Q: What does HSE06 + SOC give for Cu₂ZnSiTe₂Se₂ [Fmm2, #42]?
A: The undoped Seebeck coefficient at 600 K is -190 μV K⁻¹ and the undoped Seebeck coefficient at 900 K is -162 μV K⁻¹.

Task: estimate the HSE06 + SOC result for AuF [P21/m].
Answer: undoped Seebeck coefficient along the best-conducting direction at 300 K 442 μV K⁻¹, undoped Seebeck coefficient along the best-conducting direction at 600 K 281 μV K⁻¹, undoped Seebeck coefficient along the best-conducting direction at 900 K 218 μV K⁻¹, Seebeck coefficient α without doping (second most conductive axis, T = 300 K) 90 μV K⁻¹, Seebeck coefficient α without doping (second most conductive axis, T = 600 K) 39 μV K⁻¹ and Seebeck coefficient α without doping (second most conductive axis, T = 900 K) 18 μV K⁻¹

Q: What does HSE06 + SOC give for Cd₄Te₃Se [R3m, #160]?
A: The undoped Seebeck coefficient at 600 K is -478 μV K⁻¹ and the undoped Seebeck coefficient at 900 K is -349 μV K⁻¹.

Task: estimate the r²SCAN + SOC result for CdZn₂Se₃ [Cc, #9].
Answer: undoped Seebeck coefficient along the best-conducting direction at 900 K -568 μV K⁻¹, Seebeck coefficient α without doping (second most conductive axis, T = 900 K) -585 μV K⁻¹ and undoped Seebeck coefficient along the third-best conducting direction at 900 K -566 μV K⁻¹

Task: estimate the HSE06 + SOC result for Heusler Ru₂TiSn [Fm3̄m, #225].
Answer: undoped Seebeck coefficient at 600 K 369 μV K⁻¹ and undoped Seebeck coefficient at 900 K 255 μV K⁻¹

Task: estimate the HSE06 + SOC result for Rh₂WO₆ [P4₂/mnm, #136].
Answer: undoped Seebeck coefficient at 900 K -425 μV K⁻¹

Task: estimate the HSE06 + SOC result for Ba2Zn2P2O [C2/m].
Answer: undoped Seebeck coefficient at 900 K -420 μV K⁻¹

Q: What does r²SCAN + SOC give for KAg₂SbS₄ [I4̄2m, #121] (remark: The undoped crystal's own electrons and holes change the coefficient by 10 μV/K or more up to 10¹⁹ per cm³ at 900 K, and the second set's often at heavier doping and lower temperature too. Those values hang on the gap, and on giving electrons and holes the same relaxation time. r2SCAN usually makes a gap too narrow. HSE06 gives these bands a gap of 1.28 eV)?
A: The a-axis Seebeck coefficient α_a (undoped, T = 300 K) is -322 μV K⁻¹, the a-axis Seebeck coefficient α_a (undoped, T = 600 K) is -166 μV K⁻¹, the a-axis Seebeck coefficient α_a (undoped, T = 900 K) is -110 μV K⁻¹, the S_c (undoped, 300 K) is -570 μV K⁻¹, the S_c (undoped, 600 K) is -317 μV K⁻¹ and the S_c (undoped, 900 K) is -222 μV K⁻¹.

Q: What does r²SCAN + SOC give for CuSnSeF [P4/nmm, #129] (remark: The undoped crystal's own electrons and holes change the coefficient by 10 μV/K or more up to 10¹⁸ per cm³ at 600 K and up to 10¹⁹ at 900 K, and the second set's often at heavier doping and lower temperature too. Those values, of which some even have their sign reversed, hang on the gap, and on giving electrons and holes the same relaxation time. r2SCAN usually makes a gap too narrow. HSE06 gives these bands a gap of 1.23 eV)?
A: The undoped Seebeck coefficient at 600 K is -245 μV K⁻¹ and the undoped Seebeck coefficient at 900 K is -172 μV K⁻¹.

Task: estimate the HSE06 + SOC result for CoSb2-type iridium pernitride.
Answer: undoped Seebeck coefficient along the best-conducting direction at 600 K 612 μV K⁻¹, undoped Seebeck coefficient along the best-conducting direction at 900 K 440 μV K⁻¹, Seebeck coefficient α without doping (second most conductive axis, T = 600 K) -62 μV K⁻¹, Seebeck coefficient α without doping (second most conductive axis, T = 900 K) -49 μV K⁻¹, undoped Seebeck coefficient along the third-best conducting direction at 600 K 949 μV K⁻¹ and undoped Seebeck coefficient along the third-best conducting direction at 900 K 691 μV K⁻¹

Q: What does r²SCAN + SOC give for Cu₃Mg₂SbO₆ [R3̄c, #167] (remark: The undoped crystal's own electrons and holes change the coefficient by 10 μV/K or more up to 10¹⁸ per cm³ at 900 K, and the second set's often at heavier doping and lower temperature too. Those values hang on the gap, and on giving electrons and holes the same relaxation time. r2SCAN usually makes a gap too narrow. HSE06 gives these bands a gap of 2.50 eV)?
A: The a-axis Seebeck coefficient α_a (undoped, T = 900 K) is -333 μV K⁻¹ and the S_c (undoped, 900 K) is -781 μV K⁻¹.

Q: What does r²SCAN + SOC give for Cu₂HgSnS₄ [Pmn2₁, #31] (remark: The undoped crystal's own electrons and holes change the coefficient by 10 μV/K or more up to 10¹⁹ per cm³ at 300 K, up to 10²⁰ at 600 K and up to 10²⁰ at 900 K, and the second set's often at heavier doping and lower temperature too. Those values, of which some even have their sign reversed, hang on the gap, and on giving electrons and holes the same relaxation time. r2SCAN usually makes a gap too narrow. HSE06 gives these bands a gap of 0.74 eV)?
A: The undoped Seebeck coefficient at 300 K is -83 μV K⁻¹, the undoped Seebeck coefficient at 600 K is -78 μV K⁻¹ and the undoped Seebeck coefficient at 900 K is -73 μV K⁻¹.

Q: What does r²SCAN + SOC give for BiScS3 [R3c] (remark: The undoped crystal's own electrons and holes change the coefficient by 10 μV/K or more up to 10¹⁸ per cm³ at 900 K, and the second set's often at heavier doping and lower temperature too. Those values hang on the gap, and on giving electrons and holes the same relaxation time. r2SCAN usually makes a gap too narrow. HSE06 gives these bands a gap of 1.61 eV)?
A: The a-axis Seebeck coefficient α_a (undoped, T = 600 K) is 301 μV K⁻¹, the a-axis Seebeck coefficient α_a (undoped, T = 900 K) is 262 μV K⁻¹, the S_c (undoped, 600 K) is -159 μV K⁻¹ and the S_c (undoped, 900 K) is -66 μV K⁻¹.

Q: What does r²SCAN + SOC give for Zr₂Ni₂InBi [I4̄2d, #122] (remark: The undoped crystal's own electrons and holes change the coefficient by 10 μV/K or more up to 10¹⁹ per cm³ at 600 K and up to 10²⁰ at 900 K, and the second set's often at heavier doping and lower temperature too. Those values, of which some even have their sign reversed, hang on the gap, and on giving electrons and holes the same relaxation time. HSE06 gives these bands a gap of 0.50 eV)?
A: The a-axis Seebeck coefficient α_a (undoped, T = 300 K) is -230 μV K⁻¹, the a-axis Seebeck coefficient α_a (undoped, T = 600 K) is -141 μV K⁻¹, the a-axis Seebeck coefficient α_a (undoped, T = 900 K) is -137 μV K⁻¹, the S_c (undoped, 300 K) is -346 μV K⁻¹, the S_c (undoped, 600 K) is -241 μV K⁻¹ and the S_c (undoped, 900 K) is -213 μV K⁻¹.

Q: What does r²SCAN + SOC give for SmPdAs [P63mc] (remark: The undoped crystal's own electrons and holes change the coefficient by 10 μV/K or more up to 10²⁰ per cm³ at 300 K, up to 10²⁰ at 600 K and up to 10²¹ at 900 K, and the second set's often at heavier doping and lower temperature too. Those values, of which some even have their sign reversed, hang on the overlap, and on giving electrons and holes the same relaxation time. r2SCAN can close a real gap. In the DFT code and without spin-orbit coupling, HSE06 gives these bands no gap)?
A: The a-axis Seebeck coefficient α_a (undoped, T = 300 K) is -7 μV K⁻¹, the a-axis Seebeck coefficient α_a (undoped, T = 600 K) is 2 μV K⁻¹, the a-axis Seebeck coefficient α_a (undoped, T = 900 K) is 12 μV K⁻¹, the S_c (undoped, 300 K) is -46 μV K⁻¹, the S_c (undoped, 600 K) is -85 μV K⁻¹ and the S_c (undoped, 900 K) is -106 μV K⁻¹.

Q: What does r²SCAN + SOC give for Cd₃Zn₂TeSe₄ [Imm2, #44] (remark: The undoped crystal's own electrons and holes change the coefficient by 10 μV/K or more up to 10¹⁸ per cm³ at 900 K, and the second set's often at heavier doping and lower temperature too. Those values hang on the gap, and on giving electrons and holes the same relaxation time. r2SCAN usually makes a gap too narrow. HSE06 gives these bands a gap of 1.21 eV)?
A: The a-axis Seebeck coefficient α_a (undoped, T = 600 K) is -97 μV K⁻¹, the a-axis Seebeck coefficient α_a (undoped, T = 900 K) is -47 μV K⁻¹, the Seebeck coefficient S_b of the undoped material at 600 K is -735 μV K⁻¹, the Seebeck coefficient S_b of the undoped material at 900 K is -516 μV K⁻¹, the S_c (undoped, 600 K) is -620 μV K⁻¹ and the S_c (undoped, 900 K) is -437 μV K⁻¹.